## hexagonal La₂O₃ in P3̄m1, Al_{La}–Al_{La} center, charge 0, Ci but nearly C2h symmetry
RPBE at r²SCAN's lattice results
average distance between the other aluminum atom of the defect pair and 3 neighboring oxygen atoms: 1.795 Å
average Al–O bond length over 3 bonds to one of the two Al atoms in the defect: 1.795 Å

## amino-functionalized (001) facet of monoclinic-phase HfO₂, carrying 3.8 NH₂ bridges and 3.8 OH bridges per nm², C atom (in C6O6W; bonded to O and W; C-O 1.15 Å, C-W 2.05 Å; one of 4 alike) of reacted W(CO)6 (turned into C6H2NO6W (with NH2 from the slab, on Hf)), surface concentration Γ = 0.95 nm⁻²
r²SCAN ΔSCF on r²SCAN+rVV10 geometries results
remark: its lab check passed, but had no case like this; the surface is metastable, as it has a lower form; other products may be lower
BE(C 1s) relative to E_vac of the surface prior to adsorption (single-line experimental calibration): 291.27 eV

## amorphous In2O3, O atom (bonded to 3 In; 3.32 Å from the defect) at an O vacancy with one H 3.3 Å away (charge -1; as H on metal; the missing O was bonded to 3 In; the metals nearest to the vacant site are In at 1.4 Å, In at 1.9 Å, In at 2.3 Å, In at 3.1 Å and In at 3.8 Å)
HSE06 on r²SCAN geometries results
remark: such values missed their lab check; a learned potential made the glass; metals trap two of the electrons, and in HSE06 such forms are almost never as stable as charge +1
¹⁷O NMR quadrupolar coupling parameter C_Q: 4.61 MHz

## Si, Bi_{Si}–Bi_{Si} center, net magnetization 1 μB (q = +1), 0 μB (q = 0)
r²SCAN + one-dimensional multiphonon theory with HSE06 coupling results
remark: one charge is never the lowest (negative U); it has rearranged away from the named sites; the pair isn't bound at some charges; one vibration describes it poorly; from an extrapolated curve; such values missed their lab check badly, and real capture can be far faster
hole trapping cross-section at room temperature, direct multiphonon mechanism, trap charge 0 before capture: 5.8e-17 cm²

## a-InGaZnO (In:Ga:Zn = 5:1:3), O atom (bonded to 3 In and 1 Ga at 1.99 to 2.30 Å), defect-free, melt-quenched sample 6
LAK on r²SCAN geometries results
remark: such values missed their lab check; a learned potential made the glass
¹⁷O NMR quadrupolar coupling parameter C_Q: -1.04 MHz

## the reaction TaCp2(NH)* → TaCp2N* + H* on N-terminated ε-TaN(10-11)
RPBE//rev-vdW-DF2 results
activation energy (Ea) relative to the adsorbed reactant state: 1.37 eV

## formation of PtCl(CO)₂ and GeH₃Cl from PtCl₂(CO)₂ and GeH₃ via gas-phase abstraction
ωB97X-D3(BJ) results
charge on Pt in the first product from Hirshfeld population analysis: 0.23 e
Ge-Cl bond length in the second product (bond formed by the reaction): 2.15 Å
Ge–Cl Mayer bond order in the second product (new bond): 1.01
net charge on Ge in the second product from Hirshfeld population analysis: 0.33 e

## zinc-blende InP in F-43m, Si on In's site next to a vacancy of P, charge +1, spin 1/2, about Cs symmetry, nucleus: P with 4 In at 2.54 to 2.59 Å, 6.62 Å from the atom with the most spin, mean of 2 alike
HSE06 results
Voronoi spin population of the atom: 0.017 electrons
Ns↑ − Ns↓ in the atom's PAW sphere: 0.002 electrons
l = 1 component of the spin population in the atom's PAW sphere: 0.008 electrons

## bare TiSi₂ (001) substrate (C54 phase), N atom (bonded to 2 C and Ta; N-C 1.45 Å, N-Ta 1.98 Å) of intact adsorbed Ta(NMe2)5, surface concentration Γ = 0.64 nm⁻²
RPBE ΔSCF on r²SCAN+rVV10 geometries results
remark: not checked against measurements; the thin slab distorts; the surface is metastable, as it has a lower form; at best metastable, as a reacted form is lower; the hole is probably overscreened in this small cell; a charge-transfer final state, so the main line may lie higher
core-level N 1s binding-energy shift (relative to N bonded to 2 C and Ta in gaseous Ta(NMe2)5, 1.45, 1.45 and 1.98 Å from its heavy neighbours, after adding the adsorbate-free surface's work function): -0.13 eV

## interstitial H close to the interfaces between SiO₂ and both polar basal faces of 4H-SiC (model 3), 1.2 Å from interface 1 on the amorphous SiO₂ side, Si face (0001) of 4H-SiC, q = +1: 1 C bonds, q = -1: 1 Si bonds
HSE06 results
remark: one site in one model; shallow levels aren't counted
stable charge state at the VBM of 4H-SiC: 1 e
defect charge state with the Fermi level at the conduction band edge of 4H-SiC: -1 e

## clean Ir(111), surface Ir atom (bonded to 9 Ir, and to Cl of the adsorbate; level with the adsorbate-free surface's top heavy atom; one of 5 alike) beside the adsorbed product of the step WCl5 → WCl4* + Cl*, surface concentration Γ = 0.98 nm⁻²
r²SCAN on r²SCAN+rVV10 geometries results
remark: the product may have lower forms
ground-state partial charge on Ir from Bader analysis: 0.06 e
q_Bader(Ir) with the core hole (hole charge included): -0.10 e
spread of the Ir 4f7/2 initial-state shifts across like atoms (highest minus lowest): 0.13 eV

## α-Al2O3 in R-3c, C on Al's site
r²SCAN with HSE06 band edges results
remark: the host's gap may be too narrow; this method missed its lab check
Ec − ε(0/1−): 2.94 eV